{"formula": "Si₂CN₄(100) with a silver(111) overlayer", "xc": "r2SCAN+rVV10", "shortest nearest-neighbor distance across the interface [Å]": 2.30, "interfacial dipole [eV]": -0.77}
{"formula": "titanium(0001) with a lanthanum hafnate (110) overlayer", "xc": "r2SCAN+rVV10", "remark": "this method missed its lab check", "high-frequency relative permittivity ε∞ of the film normal to the interface": 4.34}